DFT results

With DFT-r2SCAN, we obtain for PtPdF5 (C2/c) a DOS(E_F) (with SOC) of 0.13 per eV per atom. With r²SCAN+rVV10, we obtain for CrTe2I (C2/m) an in-plane m_e* of 1.0 mₑ, an electron DOS mass m_de of 4.2 mₑ, a CB effective density of states at 300 K of 2.2e+20 cm^-3, an energy separation to the next conduction band of the same spin of 0.02 eV, a m_h* of 0.44 mₑ and an in-plane hole mass of 0.53 mₑ. With DFT-r2SCAN, we obtain for AlRbH2 (Pnma) a principal EFG component V_zz at the Rb site of 2.53 ×10²¹ V/m², an EFG asymmetry parameter η at the Rb site of 0.04, a magnitude of e²qQ/h at the Rb site of 8.18 MHz, a highest ν_NQR(Rb) of 4.09 MHz, a principal EFG component V_zz at the Al site of 2.16 ×10²¹ V/m² and an EFG asymmetry parameter η at the Al site of 0.49. With r²SCAN+rVV10, we obtain for C5H9BCl3CuNO3 (Cc) an avg. Bader charge (N) of -1.36 e, an avg. Bader charge (H) of 0.40 e, an avg. Bader charge (Cu) of 1.08 e, an avg. Bader charge (B) of 2.32 e, an avg. Bader charge (C) of 0.08 e and an avg. Bader charge (O) of -1.36 e. Calculations on Sc4GeAs3 (Pm-3m) with DFT-r2SCAN yield a partial DOS of Sc 3d states at E_F per eV and Sc atom of 0.22, a partial DOS of Ge 4s states at E_F per eV and Ge atom of 0.005, a partial DOS of Ge 4p states at E_F per eV and Ge atom of 0.71, a partial DOS of As 4s states at E_F per eV and As atom of 0.002 and a partial DOS of As 4p states at E_F per eV and As atom of 0.14. Calculations on TiNp2Tl3S6 (C2/m) with DFT-r2SCAN yield an electron DOS mass m_de of 1.5 mₑ, a CB effective density of states at 300 K of 4.8e+19 cm^-3, an energy separation to the next conduction band of the same spin of 0.10 eV, an energy offset to the CBM of the other spin channel of 0.41 eV, a m_h* of 2.2 mₑ and a valence-band density-of-states effective mass of 1.8 mₑ. With DFT-r2SCAN, we obtain for Ba2SeO5 (I4mm) a n(Ba 5p) per atom summed over filled states of 5.9, a DOS-weighted average of E − E_VBM over occupied Ba 5p states of -10.86 eV, a n(Se 4p) per atom summed over filled states of 1.4, a DOS-weighted average of E − E_VBM over occupied Se 4p states of -5.61 eV, a n(O 2p) per atom summed over filled states of 5.1 and a DOS-weighted average of E − E_VBM over occupied O 2p states of -2.21 eV. Calculations on orthorhombic perovskite potassium calcium fluoride with r²SCAN shifted to the HSE06 gap yield a photon energy at which the direct absorption coefficient reaches 1 μm⁻¹ of 9.02 eV, a calculated blueshift of the absorption onset from the bandgap of 0.05 eV, a photon energy at which the direct absorption coefficient reaches 10 μm⁻¹ of 9.70 eV, a direct-transition absorption coefficient α(589 nm) of 0.00 per μm and a limiting efficiency of a 0.5-micrometre-thick solar cell based on the direct absorption spectrum of 0.0 %. With r²SCAN+rVV10, we obtain for AuTe2F (Cm) an interband transition threshold of 0.69 eV, a solar-weighted absorptance of an optically thick sample of 57 %, a luminous transmittance of a 10 nm thick film of 30 %, a hyperbolic spectral bandwidth Δ(ħω) of 0.00 eV and a mean imaginary dielectric constant ε₂ due to interband transitions at wavelengths of 800 to 2500 nm of 9.0. With r²SCAN+rVV10, we obtain for Rb3LiPa2Te6 (C2/m) a distance to the convex hull of 15 meV atom⁻¹, an energy of cohesion of 3.96 eV atom⁻¹, a ρ of 5.49 g/cm^3 and a formation enthalpy with spin-orbit coupling of -1.222 eV atom⁻¹. Calculations on SnAg2BaTeS3 (P1) with r²SCAN+rVV10 yield an elastic tensor component C11 of 47.6 GPa, an elastic tensor component C12 of 25.7 GPa, an elastic tensor component C13 of 20.8 GPa, an elastic tensor component C22 of 46.6 GPa, an elastic tensor component C23 of 27.6 GPa and an elastic tensor component C33 of 61.1 GPa. With r²SCAN+rVV10, we obtain for U2AgTl3Te6 (C2/m) a partial DOS of Te 5p states at E_F per eV and Te atom of 0.052.